monolayer of MoS<sub>2</sub> with S replaced by O at 2.9 per nm², recoil ejection of Mo from the surface, kick along the outward normal to the Mo atom, which has 4 Mo-S and 2 Mo-O bonds to the surface and lies 1.66 Å below the highest atom, 1.40 nm² cell at 0 K, one trajectory after a recoil of 19.8 eV by r²SCAN molecular dynamics → outward normal displacement of Mo at t = 8.64 fs 0.53 Å, outward normal displacement of Mo at t = 18.78 fs 1.06 Å, outward normal displacement of Mo at t = 28.39 fs 1.50 Å, outward normal displacement of Mo at t = 40.42 fs 2.04 Å, outward normal displacement of Mo at t = 53.16 fs 2.57 Å, outward normal displacement of Mo at t = 64.91 fs 3.00 Å
H/Mo(110) at a coverage of 1.2 atoms/nm², recoil ejection of Mo from the surface, kick along the outward normal to the Mo atom, which has 10 Mo-Mo and 1 Mo-H bonds to the surface and lies 1.11 Å below the highest atom, 0.84 nm² cell at 0 K, one trajectory after a recoil of 7.981 eV by r²SCAN molecular dynamics → outward normal displacement of Mo at t = 13.99 fs 0.55 Å, outward normal displacement of Mo at t = 27.19 fs 1.02 Å, outward normal displacement of Mo at t = 42.59 fs 1.52 Å, outward normal displacement of Mo at t = 60.19 fs 2.02 Å, outward normal displacement of Mo at t = 79.99 fs 2.51 Å, outward normal displacement of Mo at t = 106.39 fs 3.04 Å